Compound	Space group	Case	Method	Remark	Total magnetic moment per cell [μ_B]	Maximum spin magnetic moment on a single atom [μ_B]
MgCaO₄	P2₁/c	neutral Mg vacancy (V_Mg), 24-atom cell	PBEsol	-	2	0.203
3C-SiC	F-43m	neutral Li interstitial, 32-atom cell	r2SCAN+D3(BJ)	doubtful: the moment doesn't fit the electron count, so bands are partly filled on this k-mesh	0.769	0.013
Zr₂N₂S	P6₃/mmc	Sb on the S site (Sb_S), 1 in 8	LDA	doubtful	0.206	0.050
ilmenite-type MnMgO₃	-	neutral Mg antisite on the Mn site (Mg_Mn), 40-atom cell	revTPSS	-	1.026	2.711
SnSi₇	R3m	neutral Sn vacancy (V_Sn), 32-atom cell	PBE	doubtful: the moment doesn't fit the electron count, so bands are partly filled on this k-mesh	0.964	0.078
Hf3TiO8	I-42m	neutral H interstitial, 24-atom cell	PBE	-	1	0.473
chalcopyrite copper aluminum disulfide	-	neutral Al antisite on the Cu site (Al_Cu), 32-atom cell	r2SCAN	doubtful	0.222	0.003
Mg₄TeSe₃	R3m	Br on the Se site (Br_Se) (site 1 of 3), under -3% of biaxial strain in the (0001) plane (on the ordered crystal's own axes), 1 in 12	HSE06	doubtful	0.000	0.000
MgZnO2	P3m1	neutral Zn vacancy, 36-atom cell	PBEsol	-	2	0.232
GeSi₅N₈	Pm	Ga on the Si site (Ga_Si) (site 4 of 5), 1 in 10	PBEsol	doubtful: the moment doesn't fit the electron count, so bands are partly filled on this k-mesh	0.667	0.128
AlInPAs	R3m	neutral As self-interstitial (Asᵢ), 32-atom cell	LDA	doubtful	0.000	0.000
MnRb₂Te₂	C2/c	neutral Rb vacancy (V_Rb), 30-atom cell	PBEsol	-	29	4.140
Mo₃WS₆Se₂	P3m1	N on the Se site (N_Se) (site 2 of 2), 25% N	PBE+D3(BJ)	doubtful	0.283	0.088
AlIn₄PAs₄	Cm	neutral In vacancy (V_In) (site 3 of 4), 30-atom cell	PBE	doubtful: the moment doesn't fit the electron count, so bands are partly filled on this k-mesh	0.569	0.096
Mo₂SSe₂Te	P3m1	vanadium on the Mo site (next to 3 S and 3 Se), 25% V	rev-vdW-DF2+U	-	1.08	1.432
B₂AsSb	R3m	neutral Sb vacancy (V_Sb), 28-atom cell	PBEsol	-	0.999	0.299
hexagonal GdH₃O₃	-	neutral O vacancy (V_O), 28-atom cell	PBE	-	28	6.793
orthorhombic lanthanum dititanate	Cmc2₁	In on the Ti site (In_Ti) (site 2 of 2), 1 in 8	LDA	-	1	0.482
cubic STO	Pm3̄m	neutral O self-interstitial (Oᵢ), 40-atom cell	r2SCAN	-	2	1.044
Mg₃NH₃	Pm3̄m	Cu on the Mg site (Cu_Mg), 1 in 12	PBE	-	1	0.502
PtNiF₆	R3̄	neutral Pt vacancy (V_Pt), 32-atom cell	PBEsol	-	6	1.636
Ga3P2As	P-4m2	neutral As vacancy, 24-atom cell	HSE06+D3(BJ)	doubtful	0.000	0.000
O1-nickel dioxide	P3̄m1	neutral interstitial F (Fᵢ), 27-atom cell	r2SCAN+rVV10	-	1	0.269
ruthenium disulfide (RuS₂)	Pnnm	Co on the Ru site (Co_Ru), 1 in 8	PBEsol	-	1	0.840